First-principles data

* WSTe/PtSTe bilayer: r2SCAN+rVV10 with HSE06 band edges electron barrier from the lower sheet into the upper 0.683 eV
* GaS/Sb2Te2Se bilayer: r2SCAN+rVV10 with HSE06 band edges electron barrier from the lower sheet into the upper 0.922 eV
* PtTe2 on WSeTe: r2SCAN+rVV10 with HSE06 band edges electron barrier from the lower sheet into the upper -0.633 eV
* WSeTe/SnS bilayer: r2SCAN+rVV10 with HSE06 band edges electron barrier from the lower sheet into the upper -0.250 eV
* MoTe2 on In2Se3-oct: r2SCAN+rVV10 with HSE06 band edges (remark: unreliable, as it has next to no gap) electron barrier from the lower sheet into the upper 1.15 eV
* WSe2/GeI2 bilayer: r2SCAN+rVV10 with HSE06 band edges electron barrier from the lower sheet into the upper 0.0749 eV
* PtS2 on ZrS3: r2SCAN+rVV10 with HSE06 band edges electron barrier from the lower sheet into the upper 0.364 eV
* PtSe2/Cu2WS4 bilayer: r2SCAN+rVV10 with HSE06 band edges electron barrier from the lower sheet into the upper -0.265 eV
* MoSeTe/WSSe bilayer: r2SCAN+rVV10 with HSE06 band edges electron barrier from the lower sheet into the upper -0.109 eV
* MgAl2Se4/MoSSe bilayer: r2SCAN+rVV10 with HSE06 band edges electron barrier from the lower sheet into the upper 0.347 eV
* WS2/ZrNI bilayer: r2SCAN+rVV10 with HSE06 band edges electron barrier from the lower sheet into the upper 0.412 eV
* ZrSe2/BiI3 bilayer: r2SCAN+rVV10 with HSE06 band edges electron barrier from the lower sheet into the upper -0.256 eV
* BiBrTe on PtTeSe: r2SCAN+rVV10 with HSE06 band edges electron barrier from the lower sheet into the upper -0.0639 eV
* HfNCl/In2Se3-tet bilayer: r2SCAN+rVV10 with HSE06 band edges electron barrier from the lower sheet into the upper -0.122 eV
* MgCl2/GeH bilayer: r2SCAN+rVV10 with HSE06 band edges electron barrier from the lower sheet into the upper 1.41 eV
* Cu2WS4 on WSe2: r2SCAN+rVV10 with HSE06 band edges electron barrier from the lower sheet into the upper -0.315 eV
* CaI2/HfS3 bilayer: r2SCAN+rVV10 with HSE06 band edges electron barrier from the lower sheet into the upper 2.19 eV
* MoTe2/SnSe2 bilayer: r2SCAN+rVV10 with HSE06 band edges (remark: unreliable, as it has next to no gap) electron barrier from the lower sheet into the upper 1.15 eV
* SnS/HfSe3 bilayer: r2SCAN+rVV10 with HSE06 band edges (remark: unreliable, as it has next to no gap) electron barrier from the lower sheet into the upper 1.54 eV
* PtSSe/ZrS2 bilayer: r2SCAN+rVV10 with HSE06 band edges electron barrier from the lower sheet into the upper 1.03 eV
* SnSb2Te4 on GaSe: r2SCAN+rVV10 with HSE06 band edges electron barrier from the lower sheet into the upper -1.06 eV
* MoSTe/PtTe2 bilayer: r2SCAN+rVV10 with HSE06 band edges electron barrier from the lower sheet into the upper 0.551 eV
* MoSeTe/MoTeSe bilayer: r2SCAN+rVV10 with HSE06 band edges electron barrier from the lower sheet into the upper 0.683 eV
* MoSe2 on ZrNI: r2SCAN+rVV10 with HSE06 band edges electron barrier from the lower sheet into the upper 0.401 eV